Formula  Symmetry  System  Functional  Result
KInTe2  I4/mcm, No. 140  -  r2SCAN+rVV10  formation energy per atom -0.88 eV per atom
LiNi2Si(110) surface  Fm-3m, No. 225  nonmagnetic calculation  r2SCAN  WF 4.03 eV